First-principles data

vacuum-separated ZrO$_{2}$ (112) slab containing 8 cation planes and constructed from the tetragonal structure (space group P42/nmc), indexed on a 3.6 × 3.6 × 5.2 Å cell, with 1 × (O replaced by NH) on each face per 37 Å² cell
functional: r2SCAN+rVV10
remark: not checked against measurements
σ$_{surf}$ along the 5.08 Å cell vector (tension-positive convention): -2.66 N/m
surface stress ⊥ 5.08 Å cell edge (+ tensile, − compressive): 7.73 N/m
magnitude of the shear component of the surface stress along the 5.08 Å axis: 0.02 N/m

step Ru(acac)3* → Ru(acac)2* + acac* on the (10-15) face of ruthenium precovered by 4.1 CH$_{3}$ adsorbates per nm², 1.69 nm² cell, acac: acetylacetonate
functional: rev-vdW-DF2
remark: this method missed its lab check on clean surfaces' barriers; any barrier to entering the layer is left out
E$_{a}$,app (from the gas-phase reactant): -3.00 eV

gaseous SrC18H38N8, the monomer of Sr2(C9H19N4)4 (C9H19N4 has SMILES CC(=CC(C)=NN(C)C)[N-]N(C)C), from the crystal with space group P21/c, 2 formula units per primitive cell
functional: rev-vdW-DF2
μ: 1.26 D

o-hafnia [Pca2$_{1}$], indium replacing hafnium, charge -2, spin 1/2, about C1 symmetry, nucleus: O with 2 Hf at 2.03 Å and 1 In at 2.15 Å, 2.15 Å from the atom with the most spin
functional: r2SCAN on HSE06 geometries
remark: this charge is never the stable one; the electron may be partly the host's own; in a test radical the isotropic part was over 25% off the all-electron value
¹⁷O isotropic hyperfine coupling constant: -104 MHz
axial component of the ¹⁷O hyperfine tensor, (A∥ − A$_{iso}$)/2: -8.01 MHz

reactant complex of the gas-phase protolysis Ti(N(CH3)2)2Cl2 + N2H4 → Ti(N(CH3)2)2(NH2NH)Cl + HCl, singlet
functional: ωB97X-D3(BJ)
distance between the Ti and Cl atoms whose bond is broken in the reaction: 2.31 angstrom
Mayer bond order (MBO) of the Ti–Cl bond cleaved during the reaction: 0.93
distance between the H and N atoms whose bond is broken in the reaction: 1.02 angstrom
Mayer bond order (MBO) of the H–N bond cleaved during the reaction: 0.98
r(Ti–N) for the bond made in the reaction: 2.36 angstrom
Ti-N MBO (bond formed on reaction): 0.34

diamond-cubic Ge [Fd-3m], Bi on Ge's site next to P on Ge's site, net spin 1 μB at charge +1 and 0 μB at charge 0
functional: HISS
remark: one charge is never the lowest (negative U); it has rearranged away from the named sites; one vibration describes it poorly; such values missed their lab check
Huang–Rhys factor on the q = +1 potential energy surface, starting from the q = 0 structure: 41
effective vibrational energy ħΩ of the charge +1 state along the +1/0 configuration coordinate: 17 meV
Huang–Rhys factor on the q = 0 potential energy surface, starting from the q = +1 structure: 26
effective vibrational energy ħΩ of the charge 0 state along the +1/0 configuration coordinate: 16 meV
full width at half maximum of the emission band at 0 K for electron capture at charge +1: 0.09 eV

gas-phase dissociation YCl3(NMe3) → YCl3 + NMe3
functional: r2SCAN-D4//ωB97X-D3(BJ)
remark: not checked against measurements
dissociation energy at 0 K: 1.70 eV

carbon (C) [Fd-3m], nitrogen substitutional neighboring a magnesium substitutional, in its lowest form at each charge
functional: HSE
lowest eigenvalue of the elastic dipole tensor in charge state -1, with the Fermi level at the VBM (positive for lattice expansion): 28.8 eV
intermediate principal component of the defect elastic dipole in charge state -1, Fermi energy at the valence-band maximum, positive for a defect that expands the host: 29.7 eV
highest principal component of the elastic dipole tensor, P$_{max}$ (charge state -1, Fermi level at the valence band maximum, positive for expansion of the host): 29.7 eV

copper (Cu) [Fm-3m], P adatom on the (111) surface, unreconstructed, with the B step (close-packed, with a triangular microfacet), on the vicinal (332) surface with terraces 11.7 Å wide, one P per 7.6 Å of step, with P in the terrace's middle, bonded to 4 Cu of the terrace
functional: r2SCAN+rVV10 on rescaled PBEsol geometries
remark: not checked against measurements
ΔE vs. lowest-energy terrace site: 0.07 eV

amorphous InGaZnO4 of low density (5.53 g/cm³), O atom (neighbours Ga at 1.90 Å (which has 4 O), Ga at 1.94 Å (5 O), Zn at 2.12 Å (5 O), In at 2.17 Å (6 O)), defect-free, quenched sample 5, 1 eV broadening, energy scale calibrated to ZnO's measured peak
functional: r2SCAN with a full core hole
remark: not checked against measurements; a learned potential made the glass
O K-edge XAS peak cross-section (1st of 2 peaks): 1.22 Mb
O K-edge absorption cross section at the 2nd of 2 peaks: 0.56 Mb

rutile titanium dioxide [P4$_{2}$/mnm], vanadium replacing titanium, net spin 0 μB at charge +1 and 1 μB at charge 0
functional: r²SCAN
remark: depends on the cell's size; from an extrapolated curve; such values missed their lab check
energy released on relaxing charge state 0 from the equilibrium geometry of charge state +1 to its own: 1.00 eV
Huang–Rhys factor on the q = 0 potential energy surface, starting from the q = +1 structure: 29

amorphous phase of AlN, reaction Al-N + CH3OH → Al-OCH3 + H-N of one molecule with one Al-N bond, lowest found in a search over such bonds
functional: rev-vdW-DF2 on r2SCAN+rVV10 geometries
remark: the same calculation in r2SCAN+rVV10 missed its lab check on reaction energies; a learned potential made the glass; the search is unsure in glasses with a metal
product-state energy with the free molecule plus empty glass as the zero of energy (negative = more stable): 1.30 eV

inward diffusion of H at the TiN(100) surface, 1.4 H atoms/nm², from its most stable site up to 2.15 Å deep to that 2.15 to 4.3 Å deep, no tunneling
functional: rev-vdW-DF2 + harmonic transition-state theory
remark: not checked against measurements
log10 of the rate coefficient in 1/s at 200 °C: 2.4
log10 of the rate coefficient in 1/s at 300 °C: 4.3
log10 of the rate coefficient in 1/s at 400 °C: 5.7

Al$_{2}$O$_{3}$/Al$_{0.25}$Ga$_{0.75}$N(0001) stack, O atom (bonded to 3 Al at 1.71 to 1.83 Å; 4.4 Å from the defect's centre; 5.0 Å into the amorphous Al2O3 from the interface at the Ga face (0001) of Al0.25Ga0.75N) at an O vacancy (charge +2; 3.6 Å into the amorphous Al2O3 from the interface at the Ga face (0001) of Al0.25Ga0.75N) in a stack
functional: HSE06 ΔSCF
remark: atoms' shifts narrowly missed their lab check; one small model of the interface; the glass has partly ordered; includes a wider rearrangement of the stack
ΔBE(O 1s) vs. the interior mean of defect-free amorphous Al$_{2}$O$_{3}$: 0.20 eV

boron nitride (BN) [F-43m], silicon interstitial, charge +2
functional: GGA-PBEsol
remark: from a small supercell, whose images affect the defect strongly
d_Si–N (3 nearest N): 1.69 angstrom
Si–N stretching force constant for the 3 nearest N neighbors: 23.7 eV/Å²
d(Si–N) for the 4th nearest N atom: 1.72 angstrom
Si–N stretching force constant for the 4th nearest N atom: 20.3 eV/Å²

reaction Zr(cyclo[CCHCHCHCH])Cl3* → ZrCl3* + cyclo[CCHCHCHCH]* on Al-terminated D023-ZrAl3(110)
functional: harmonic transition-state theory on rev-vdW-DF2
remark: this method missed its lab check on barriers
log10 of the forward rate coefficient in s⁻¹ at 200 °C: -1.0
log10 of the forward rate coefficient in s⁻¹ at 300 °C: 1.7
log10 of the forward rate coefficient in s⁻¹ at 400 °C: 3.6
log₁₀(k_−1/s⁻¹), reverse step, per site with θ = 1 for each reacting adsorbate, T = 300 °C: 8.8

Si(111), with one H on each top Si atom, etch step (*Si)GeH2(OH) + H(g) → *Si• + GeH3(OH)(g) (H• breaking the last Ge-Si back bond, from the Ge side), 1.15 nm² cell
functional: r2SCAN+rVV10
transition-state shift in the cell's outward dipole moment, referenced to the surface before the step: 0.28 e Å
partial atomic charge (Hirshfeld) of the reacting Si in the transition structure: 0.01 e
partial atomic charge (Hirshfeld) of the reacting Ge in the transition structure: 0.26 e
partial atomic charge (Hirshfeld) of the reacting H in the transition structure: -0.02 e
dipole moment change Δμ$_{z}$ per cell (z pointing out of the surface, after minus before the step, any volatile product removed): 0.17 e Å

phosphosilicate glass (PSG) with P:Si = 1:8 (Si$_{32}$P$_{4}$O$_{74}$ model), reaction Si-O + CH3OH → Si-OCH3 + H-O of one molecule with one Si-O bond, at one 1.61 Å bond picked as typical, with the attacked Si bonded to 4 O, and the leaving O to 2 Si at an angle of 162° to the bond, at the transition state
functional: r2SCAN+rVV10
remark: the glass is a bond-switching model
imaginary frequency ν‡ with the rest of the glass network frozen: 126 cm^-1
distance of the departing oxygen atom from the attacked silicon atom: 2.08 angstrom
d(Si–O) between the attacked atom and the O from the molecule: 1.75 angstrom
interatomic distance between the reacting molecule's O and the migrating H: 1.49 angstrom
distance d(O–H) between the leaving and transferred atoms: 1.04 angstrom

CH$_{3}$CHCH(a) → CH$_{3}$CCH(a) + H(a) on the Ir(100) facet
functional: r2SCAN+rVV10//rev-vdW-DF2
remark: the same calculation in rev-vdW-DF2 missed its lab check
activation barrier relative to the adsorbed reactant: 0.05 eV

the aqueous oxidation of the Ga-P bond of Ga(OH)2(H2O)-PH2 (a cluster model of GaP) by H2O2, 1 further explicit water, etchant at 1 mol/L, multistep oxidation
functional: ωB97M-V/SMD//B3LYP-D4
remark: this method missed its lab check; includes the metal's uptake of water; the metal may hold too few waters
E$_{elec}$(RC) rel. to isolated reactants: -62.0 kJ/mol
electronic energy of the Ga–O bond-forming first transition state with respect to the separated reactants: -24.0 kJ/mol
ΔE$_{elec}$ of Int1 (incoming non-aqua ligand coordinated to the metal, bond not yet cleaved) relative to infinitely separated reactants: -36.2 kJ/mol
second-step (3 H transfers) transition-state electronic energy relative to the reactants at infinite separation: 36.4 kJ/mol
E$_{el}$(INT2) − E$_{el}$(separated reactants) with the bond intact and a new non-H2O ligand on the metal: -28.8 kJ/mol
electronic energy ΔE of the product complex referenced to the free reactants: -400.7 kJ/mol

InAlP$_{2}$ [P-4m2], carbon replacing phosphorus
functional: HSE06 + a hydrogenic model with r2SCAN's band mass
remark: not checked against measurements
trap level E$_{t}$ − E$_{v}$ (1−/0): 0.06 eV
trap depth E$_{c}$ − E$_{t}$ (1−/0): 2.21 eV

the gas-phase dissociative ionization e⁻ + Si(NMe2)(OEt) → Si(OEt) + NMe2⁺ (rearranged) + 2 e⁻
functional: CCSD(T)//ωB97X-D3(BJ)
remark: not checked against measurements
0 K thermochemical threshold energy: 9.75 eV

diffusion of the pair of substitutional As and a vacancy on Si sites along the Σ5 (310)[001] symmetric tilt grain boundary in fluorite NiSi2
functional: r²SCAN
remark: not checked against measurements
defect segregation energy with respect to bulk NiSi$_{2}$ (negative = bound): -0.47 eV

N_2O≡Si• dangling bond with added Cl, near the Si$_{2}$N$_{2}$O/Si(001) interface, 3.4 Å into the amorphous Si2N2O from interface 2
functional: HISS
remark: one site in one model; shallow levels aren't counted; a lower structure may be missing
stable defect charge state q from VBM to CBM of Si: 0.00 e

the aqueous oxidation of the Si-Si bond of SiF3-SiH2BH3⁻ (a cluster model of boron-doped silicon) by peracetic acid, 3 further explicit waters, etchant at 1 mol/L, multistep oxidation
functional: PBE0-D3(BJ)/SMD//B3LYP-D4
remark: this method missed its lab check; the change with temperature is unreliable
log₁₀(k$_{TST}$/s⁻¹) per bond (80 °C, [etchant] = 1 M): 2.9

amorphous Ga-Zn oxide (Ga:Zn = 2:1), Zn atom (neighbours O at 1.90, 1.98 and 2.04 Å; H at 1.72 Å; nearest metal Ga at 2.91 Å; 1.72 Å from the defect) at interstitial H (charge -1; as H on metal; nearest metals Zn at 1.7 Å, Zn at 1.7 Å, Ga at 2.5 Å, Ga at 3.1 Å and Ga at 3.3 Å)
functional: r²SCAN
remark: such values missed their lab check; a learned potential made the glass; usually not the lowest form at this charge; includes a lasting rearrangement of the glass
nuclear quadrupole coupling constant C_Q of ⁶⁷Zn: 13.6 MHz
EFG asymmetry parameter η: 0.74

hexagonal lanthana [P-3m1], vacancy on the oxygen sublattice neighboring yttrium replacing lanthanum, charge +1, spin 1/2, on the O site with 6 La at a mean 2.73 Å, about Cs symmetry, nucleus: O with 1 Y at 2.26 Å and 3 La at 2.37 to 2.50 Å, 3.65 Å from the atom with the most spin, mean of 2 alike
functional: DD-PBE0 on HSE06 geometries
¹⁷O isotropic hyperfine coupling constant: -5.65 MHz
axial component of the ¹⁷O hyperfine tensor, (A∥ − A$_{iso}$)/2: -1.64 MHz
¹⁷O quadrupole coupling constant: -0.81 MHz
N↑ − N↓ in the atom's Voronoi cell: 0.045 electrons

amorphous mixed oxide of indium, gallium and zinc in the atomic proportions 1:3:2, Ga atom (bonded to 4 O; 2.61 Å from the defect) at interstitial H (charge -1; as H on metal; nearest metals Ga at 1.8 Å, In at 2.1 Å, Ga at 2.5 Å, Zn at 2.6 Å and Ga at 2.6 Å)
functional: LAK on r2SCAN geometries
remark: such values missed their lab check; a learned potential made the glass; usually not the lowest form at this charge; the sign means little, as η is near 1
C_Q(⁷¹Ga): 12.5 MHz

a shorted capacitor of polar (Pca21) Hf0.5Zr0.5O2 (001) between RuAl(110) electrodes, 8 cation planes thick, ordered alloy, CsCl-type RuAl strained to fit the film, abrupt single-domain model, polarization counted from cubic fluorite, with 1/2 N added for each outermost cation at its top interface, polarized toward the top interface
functional: LDA on r2SCAN+rVV10 geometries
remark: not checked against measurements
out-of-plane internal field E$_{int}$ in the film (positive if parallel to the polarization): -1.0 MV/cm

amorphous Si3N4 with 4.3 NH2 and 4.3 NH per nm², etch step (*N)2(*NH)SiF + HF(g) → (*N)(*NH)SiF2 + *NH (HF breaking the Si-N back bond (to *N)), at the Si that starts bonded to F at 1.61, N at 1.70, N at 1.78 and N at 1.82 Å, whose 1.78 Å bond breaks, 1.16 nm² cell
functional: RPBE//r2SCAN+rVV10
remark: r2SCAN+rVV10 missed its lab check on barriers; a higher saddle may lie on the way; a proton is already shared or passed in the adsorbed state; its edge-sharing tetrahedra may be unusually reactive; one patch of a glass that a learned potential made; one site of one small amorphous model; the surface is metastable, as it has a lower form
reaction barrier measured from the adsorbed initial state: 1.49 eV

wurtzite-type Al$_{0.67}$Sc$_{0.33}$N(0001) capacitor with Ti-terminated TiN(111) electrodes at zero bias, 8 cation planes thick, ordered alloy with zigzag chains of the rarer cation, rock-salt TiN strained to fit the film, single domain, with Ga in place of all the outermost cations at its top interface, polarized toward the top interface, planes counted from the interface that the polarization points away from
functional: r2SCAN+rVV10
remark: not checked against measurements; the electrode is strained by up to 5.6%; an interface reacted
DOS at the Fermi level in cation layer 7: 0.013 per eV per cation
DOS at the Fermi level in cation layer 8: 0.072 per eV per cation

HfH$_{2}$Cl$_{2}$ + SiH$_{4}$ → HfH$_{3}$Cl + SiH$_{3}$Cl (gas-phase ligand exchange)
functional: ωB97X-D3(BJ)
ΔS$_{rxn}$ at 298 K and 1 bar: 9.5 J/(mol K)
ZPE contribution to the enthalpy of reaction: -1.8 kJ/mol